Computed values

According to HSE06, hexagonal AlO3Y has a computed minimum direct energy gap of 5.70 eV. At the r2SCAN+rVV10 level, the (100) surface of MgInF3 (space group Pm-3m) (another cut) shows a specific surface energy of 0.52 J/m².